At the r2SCAN+rVV10 level, a freestanding (011)-oriented antipolar Pbca Hf0.5Zr0.5O2 thin film with a thickness of 7 cation layers (Miller indices referred to a 10.0 × 5.2 × 5.1 Å cell, alternating Hf and Zr planes, clean surface) (remark: not checked against measurements) shows a mean nearest-neighbor cation–anion distance in cation layer 7 from the face with higher E_vac of 2.041 Å.